First-principles data

| Crystal | Case | Method | Remark | Quadrupole coupling C_Q of ¹⁷O [MHz] |
|---|---|---|---|---|
| a-InGaZnO4 cooled at a rate of 3 × 10¹² K/s | O atom (bonded to 3 In and 1 Zn; 3.99 Å from the defect) at an O vacancy holding one H (charge -1; as H on metal; the missing O was bonded to 2 Ga and 1 Zn; nearest metals Zn at 1.4 Å, Ga at 1.4 Å, Ga at 2.0 Å, Zn at 3.4 Å and Zn at 3.7 Å) | HSE06 on r2SCAN geometries | such values missed their lab check; a learned potential made the glass; it may ionize in a larger cell; metals trap two of the electrons, and in HSE06 such forms are almost never as stable as charge +1 | 1.94 |